{"formula": "surface-methylated a-SiO2 mimicking SiOCH (per nm²: 2.8 Si-CH3, 1.4 OH) with O-MoOCl3* grafted by reaction of MoOCl4 at O-H* (byproduct HCl)", "case": "reaction MoOCl3* + H2 → MoHOCl2* + HCl, 1.45 nm² slab cell, gas phase at 10 Pa", "xc": "transition-state theory on r2SCAN+rVV10", "remark": "not checked against measurements; one patch of a glass that a learned potential made; the reference surface relaxed to a lower form; the slab may have a lower form", "decadic logarithm of the rate constant for release of the gaseous product from the surface in s⁻¹ at 250 °C": 12.8, "log10 of the reaction probability per impingement at T = 250 °C": -13.9}
{"formula": "amorphous Si3N4 with 4.3 NH2 and 4.3 NH per nm²", "case": "reaction C5HF6O2* + H2 → Hhfac + H* at a full inhibitor layer of hexafluoroacetylacetone (enol) (bound by Hhfac + NH2* → C5HO2F6* + NH3; 1.7 per nm²), 1.16 nm² cell, gas at 10 Pa", "xc": "transition-state theory on r2SCAN+rVV10", "remark": "this method missed its lab check on layers' densities and losses; its edge-sharing tetrahedra may be unusually reactive; one patch of a glass that a learned potential made; the slab has a lower form", "decadic logarithm of the rate constant for release of the gaseous product from the surface in s⁻¹ at 250 °C": 11.9, "log10 of the reaction probability per impingement at T = 250 °C": -22.5}